DFT results

formula & space group & method & result \\
\hline
Ge2 La1 Y1 Zn2 & No. 194 & DFT-r2SCAN & C$_{11}$ 166 GPa; C$_{12}$ 45.6 GPa; C$_{13}$ 49.3 GPa; C$_{33}$ 112 GPa; C$_{44}$ 67.9 GPa \\
ScPt4In3 & I4/mmm & DFT-r2SCAN & interband ε$_2$ at 3 eV 9.4; interband ε$_2$ at 5 eV 9.0 \\
Ag1 Ca1 In1 & No. 44 & DFT-r2SCAN & ε′(633 nm) -10; imaginary permittivity ε″ at 633 nm 20 \\
F2 La2 Ni1 O3 & No. 66 & r2SCAN+U & electron effective mass along [010] 2.7 m0; m$_e$* along a 5.9 m0; electron mass parallel to the c-axis 12 m0 \\